With PBEsol + harmonic transition-state theory on rescaled r2SCAN geometries and vibrations, we obtain for H migration by the interstitial mechanism in WN in Pm-3m (no tunneling, under 1 bar of H2, as if the solution stayed dilute and no compound formed) (remark: not checked against measurements; beyond the dilute limit, so only a formal value) a log10 P (permeability in atoms/m/s, T = 100 °C) of -0.5.
With r2SCAN+rVV10 on rescaled rev-vdW-DF2 geometries, we obtain for a substitutional Ni impurity at a lattice site 3.0 Å beneath the (100) surface of Mo (remark: the same calculation in rev-vdW-DF2 missed its lab check on pure metals) a substitution energy E_sub (Ni from FM bulk Ni, Mo to bulk Mo) of 1.11 eV.
With HSE, we obtain for an O vacancy with added H near the interface of Al2O3 on In0.5Ga0.5As(001) terminated by As (a-Al2O3, 1.8 Å from interface 1 = upper As-terminated In0.5Ga0.5As(001) surface in contact with Al2O3) (remark: one site in one model; not checked against measurements) an energy released on binding a free H atom, with the defect in charge state 0 both before and after of 2.36 eV, an energy released on binding a free H atom, with the defect in charge state -1 both before and after of 3.20 eV, a binding energy (BE) relative to gas-phase atomic H (EF − E_VBM = 0 in In0.5Ga0.5As, positive means bound) of 3.02 eV, a H removal energy referenced to the free atom at EF = (Ec + Ev)/2 of In0.5Ga0.5As (positive if bound) of 2.76 eV and an energy released on binding a free H atom with the Fermi level at the bottom of the In0.5Ga0.5As conduction band of 2.50 eV.
With HISS, we obtain for the H interstitial (H_i) in zinc telluride (ZnTe) (M_tot = 1 μ_B at q = 0, M_tot = 0 μ_B at q = -1) (remark: one charge is never the lowest (negative U); one vibration describes it poorly; from an extrapolated curve; such values missed their lab check) a HR factor, q = 0, starting at the q = -1 geometry of 69.
With r²SCAN, we obtain for the Al-vacancy pair (Al_Zn–V_Ga) in indium gallium zinc oxide (InGaZnO4) in P2/m (ordered-cation model, N↑ − N↓ equivalent to 1 μB at q = +1 and 0 μB at q = 0) (remark: one charge is never the lowest (negative U); the spin is unsure) a configuration coordinate displacement ΔQ for the +1/0 transition of 5.03 amu^½ Å and a maximum ionic displacement between the +1 and 0 charge states of 0.44 Å.
With ωB97X-D3(BJ), we obtain for the saddle point for the gas-phase BCl3 + (CH3)3CNH2 → BCl2NHC(CH3)3 + HCl protonolysis reaction (reaction path with 2S+1 = 1) a d(B–Cl) of the breaking bond of 2.75 Å, a Mayer bond order (MBO) of the B–Cl bond being broken of 0.29, a d(H–N) of the breaking bond of 1.17 Å, a Mayer bond order (MBO) of the H–N bond being broken of 0.54, a forming B–N bond length of 1.51 Å and a BO_Mayer(B–N) of the forming bond of 1.03.
With HSE06-D3//r2SCAN+rVV10, we obtain for adsorbed HCOOH on fluorinated bixbyite-phase Y2O3(111) with a bridging F density of 3.1 nm⁻² (coverage 0.52 per nm², reacted: split into CHO2 (on Y) and H (on O), 1 O-H bond opened) (remark: not checked against measurements; other products may be lower) an adsorption energy with surface reaction, referenced to the gas-phase molecule (exothermic negative) of -2.70 eV.
Calculations on the reaction Zn-O + NH3 → Zn-NH2 + H-O of one molecule with one Zn-O bond in Zn2SiO4 with an amorphous structure (at one 3.35 Å bond picked for a low transition state, with the attacked Zn bonded to 3 O, and the leaving O to 1 Si and 2 Zn at angles of 65°, 113° and 139° to the bond, at the transition state) with r2SCAN+rVV10 (remark: a learned potential made the glass; other bonds change too; the attacked bond doesn't fully break) yield a QTAIM charge of the attacked Zn center of 1.27 e, a leaving O Bader charge of -1.46 e, a Bader effective charge of the N atom originating from the molecule of -1.34 e and an atoms-in-molecules (AIM) net charge of the transferred hydrogen of 0.66 e.
With LC-ωPBE-D3(BJ)/SMD//B3LYP-D4, we obtain for the aqueous cleavage of the Ga-O bond of Ga(OH)2(H2O)-OZn(OH)(H2O)2 (a cluster model of an oxide of In, Ga, Zn or Sn, such as IGZO or ITO) by HCl (3 further explicit waters, etchant at 1 mol/L, its parts already together, an alternative to the lowest path found, a path on which the metal first binds the new group) (remark: this method missed its lab check; the metal has fewer neighbors than in many solids, so may react far more easily than its film; the metal may hold too few waters; ωB97M-V's barriers on metals are below measured ones; forms with a further bridge, which can be much lower, were left out) an effective activation Gibbs energy at 25 °C (maximum rise above the lowest preceding minimum, reactants included) of 53.0 kJ mol⁻¹.
With LAK ΔSCF on r2SCAN geometries, we obtain for a hydroxyl's O at interstitial H (charge -1; with two electrons trapped on metals) in amorphous gallium zinc oxide with an atomic Ga:Zn ratio of 1:5 (remark: a learned potential made the glass; some sites may ionize in a larger cell; most sites include a lasting rearrangement of the glass; most sites are probably less stable than at charge +1) a dispersion (1 s.d.) of oxygen 1s core-level shifts among 30 sites of 0.43 eV.
With r²SCAN, we obtain for a Si dangling bond (backed by two Si and one Ge) with N in place of the Si near the interface of HfO2/SiO2 on Si0.5Ge0.5(001) strained to Si (0.6 Å deep in Si0.5Ge0.5, from interface 1 at its top (001) face bordering SiO2) (remark: one site in one model; the same calculation in HSE06 missed its lab check) a Fermi level position above the Si0.5Ge0.5 VBM where the stable charge state changes between 0 and -1 of 0.39 eV.
With HSE, we obtain for the H interstitial (H_i) in boron nitride (BN) in F-43m (M_tot = 1 μ_B at q = 0, M_tot = 0 μ_B at q = -1, metastable state at q = -1) (remark: such values missed their lab check) an energy released on relaxing charge state 0 from the equilibrium geometry of charge state -1 to its own of 1.13 eV, a HR factor, q = 0, starting at the q = -1 geometry of 9.2, an effective phonon energy ħΩ in charge state 0, along the 0/-1 configuration coordinate of 118 meV, an energy released on relaxing charge state -1 from the equilibrium geometry of charge state 0 to its own of 0.82 eV, a HR factor, q = -1, starting at the q = 0 geometry of 6.6 and an effective phonon energy ħΩ in charge state -1, along the 0/-1 configuration coordinate of 119 meV.
Calculations on an interstitial N2 in amorphous InGaZnO_x (In:Ga:Zn = 5:1:6) (mean across sites adjacent to voids) with HSE06 + transition-state theory with r2SCAN prefactors (remark: a learned potential made the glass; not checked against measurements; a lower hop is often missed; one hop doesn't show how mobile it is) yield a log10 of the per-second rate of N2 relocation over the lowest barrier, 0 charge state, 100 °C of -10.5, a log10 of the per-second rate of N2 relocation over the lowest barrier, 0 charge state, 250 °C of -3.7 and a log10 of the per-second rate of N2 relocation over the lowest barrier, 0 charge state, 400 °C of 0.0.
Calculations on the gas-phase protolysis Ga(C2H5)3 + PH3 → Ga(C2H5)2(PH2) + C2H6 with PW6B95-D3(BJ)//ωB97X-D3(BJ) yield a 298 K reaction enthalpy of -74.9 kJ mol⁻¹.
Calculations on the reaction TaCl5 → TaCl4* + Cl* (dissociative adsorption) on bare Cu(111) (0.88 nm² cell) with r2SCAN+rVV10 yield a ZPE contribution to the surface reaction barrier Ea, referenced to the adsorbed reactant of -0.01 eV, a ΔE_ZPE of the TS with respect to the separated reactants of -0.01 eV, a zero-point vibrational contribution to ΔE_ads in the pre-reaction state of 0.00 eV and a zero-point energy correction to the reaction energy from the separated reactants to the product of 0.00 eV.
With r²SCAN, we obtain for mercury-doped InP (F-43m) with a dopant concentration of 3.1×10²⁰ atoms/cm³ (1.56% of the indium replaced) (periodic dopants (q = 0), undoped r2SCAN+rVV10 cell) (remark: not checked against measurements) an average relative lattice constant change expected on relaxing the supercell of -0.014 %, a Δa/a per unit doping concentration of -0.45 Å3 and a theoretical band gap change due to dopant-induced lattice strain alone of 0.002 eV.
Calculations on interstitial Co in amorphous WO3 (+3 charge state, Fermi level at the middle of the gap, averaged over supercells using the most stable site in each) with DD-PBE0 on r2SCAN geometries (remark: not checked against measurements; a learned potential made the glass; the glass settled further in some cells) yield a solution energy referenced to the isolated Co atom of -7.24 eV.
With ωB97M-V/SMD//B3LYP-D4, we obtain for the second transition state in the aqueous cleavage of the Si-N bond of SiCl(OH)2-NHSiH3 (a cluster model of nitride with leftover Cl) by two HF (3 further explicit waters, etchant at 1 mol/L, its parts already together, associative path; at this point: H transfer) a Wiberg bond index of the Si–N bond to the leaving group of 0.63, an IAO-derived charge of the silicon center of 1.81 e and a charge of the departing N atom in the intrinsic atomic orbital basis of -1.07 e.
Calculations on a threefold-coordinated Si atom (Si_2O≡Si•) near the interface of La-doped HfO2/SiO2 on Si(001) (0.5 Å into the Si from interface 1, the upper (001) face of Si against SiO2, total charge 0, reaction: Si• + H2 → Si-H + H) with LC-ωPBE (remark: one path at one site in one model; may include a change elsewhere in the stack; the same calculation in HSE06 missed its lab check) yield an energy of the separated products relative to the separated reactants of 0.78 eV.
With HSE, we obtain for W incorporated on the Ti sublattice (W_Ti) in tetragonal strontium titanium trioxide in I4/mcm (charge +1, spin 1/2, about C1 symmetry, nucleus: O with 1 Ti at 1.96 Å, 1 W at 1.97 Å and 2 Sr at 2.72 to 2.81 Å, 1.97 Å from the atom with the most spin) (remark: some of the distortion may be the host's own) a principal component of A(¹⁷O) with the smallest absolute value of 1.16 MHz, a ¹⁷O HFC principal value Aii (second largest in magnitude) of 5.99 MHz, a principal component of A(¹⁷O) with the largest absolute value of 6.65 MHz and a core correction A1c to the ¹⁷O Fermi-contact hyperfine coupling of -0.40 MHz.
With rev-vdW-DF2, we obtain for CH3OH adsorbed on the Ir(111) surface with 3.1 preadsorbed acetylacetonate ligands per nm² (1.61 nm² cell, acac: acetylacetonate) (remark: this method missed its lab check on clean surfaces; the layer has a lower arrangement that the search missed; the search may have missed a lower arrangement of the layer; the clean surface's cell may differ in width; it binds differently on the clean surface) a ΔΔE_ads vs. clean surface (positive = weaker binding) of 0.27 eV.
With r2SCAN+rVV10, we obtain for the (10-10) surface of zirconium disulphide (ZrS2) in P-3m1 (1T polytype, 15.9 Å slab, with a stepped cut in a cell of 3.68 × 11.71 Å) (remark: may be a surface state) an ionization energy from the highest occupied level of 7.02 eV.
With DD-PBE0 on HSE06 geometries, we obtain for the Rh interstitial (Rh_i) in gallium mononitride (GaN) (charge 0, spin 1/2, about C1 symmetry, nucleus: Rh with 3 N at 1.92 to 2.29 Å and 5 Ga at 2.21 to 2.62 Å, part of the defect and with the most spin) a site spin magnetisation (Voronoi-cell integration) of 0.583 electrons.
Calculations on an O atom (bonded to 2 Ga; 2.85 Å from the defect) at an O vacancy holding one H (charge +1; as H on metal; the missing O was bonded to 1 In and 2 Ga; nearest metals Ga at 1.7 Å, Ga at 1.8 Å, In at 2.6 Å, Ga at 3.3 Å and In at 3.7 Å) in amorphous indium gallium oxide with an atomic In:Ga ratio of 1:5 with LAK on r2SCAN geometries (remark: such values missed their lab check; a learned potential made the glass) yield a ¹⁷O quadrupolar coupling constant C_Q of -6.17 MHz.